DFT results

Sc4Ru2PdGa [R-3m, rhombohedral], (11-20) surface, thickness t = 6.8 Å
functional: HSE06
calculated band gap: 0.00 eV